Computed values

Crystal; Symmetry; System; Functional; Remark; EA [eV]; lab value
SrCaGe; Pnma, no. 62; (1 0 0) facet, 8.2 Å thick layer; GGA-PBE; -; 2.14; -
ZrSSe; P-3m1, no. 164; 2D sheet, 2L; DFT-LDA; -; 5.45; -
CdZnSeTe; P3m1; (11-20) surface, 6.5 Å film; HSE06@PBE; -; 3.65; -
LiBeAs; P4/nmm, no. 129; (1 0 0) facet, 7.5 Å thick layer; DFT-LDA; -; 3.09; -
ceria (CeO2); -; (1 1 1) facet, 6.3 Å thick layer; GGA-PBE; -; 4.47; CeO2 (Fm-3m): electron affinity 4 eV (from conduction band minimum versus vacuum)
orthorhombic tridymite (SiO2); C2221; (110) surface, 13.1 Å film; GGA-PBEsol; -; 4.74; SiO2 (amorphous): electron affinity 0.9 eV (298 K)
GaAlSb2; P3m1, no. 156; (11-20) facet, 6.6 Å thick layer; r2SCAN+rVV10; -; 4.58; -
ZnCl2; R-3m; sheet, 4 layers; RPBE+D3+U; -; 2.95; -
Hg4S2SeTe; Cm; (010) surface, 10.8 Å film; GGA-PBEsol; -; 4.82; -
CdSnSb2; R3m; (11-20) surface, 4.6 Å film; r²SCAN; -; 4.25; -
SrTe; -; (001)-oriented film, approximately 13 Å thick, with Ba on the outermost Sr sites; r²SCAN; -; 2.23; -
AlBN2; P3m1; (11-20) surface, 8.6 Å film; GGA-PBEsol; -; 2.46; -
Ga2O3; -; (100) film, about 12 Å thick, with In for the outermost Ga; GGA-PBE; -; 4.48; -
CuPt-ordered InGaP2; -; (11-20) facet, 4.1 Å thick layer; PBEsol+D3(BJ); -; 3.71; -
CdScInO4; R3m, no. 160; (11-20) facet, 5.2 Å thick layer; r²SCAN; -; 3.73; -
HgTe; F-43m, no. 216; (1 1 0) facet, 11.5 Å thick layer; HSE; -; 4.32; HgTe (F-43m): electron affinity 5.5 eV
α-PtO2; P-3m1, no. 164; 2D sheet, 3L; HSE06@PBE; -; 5.17; -
GaAlP2; Pmc21, no. 26; (0 1 0) facet, 13.4 Å thick layer; r²SCAN; -; 4.06; -
CaMgSi; Pnma, no. 62; (0 1 0) facet, 11.0 Å thick layer; HSE; -; 3.05; -
PbZnO2; P4mm; sheet, 1 layer; HSE; doubtful; 1.97; -
diamond cubic Sn; -; (1 1 0) facet, 6.9 Å thick hydrogen-passivated film; DFT-LDA; -; 3.59; -
Ag2Cu3Cl4Br; R3m; (11-20) surface, 3.9 Å film; DFT-LDA; -; 4.22; -
CdSnS2; R3m, no. 160; 2D sheet, 1L; PBE+D3(BJ); doubtful; 4.59; -
chalcopyrite AgInTe2; -; (1 1 0) facet, 6.7 Å thick layer; HSE06@PBE; -; 4.33; -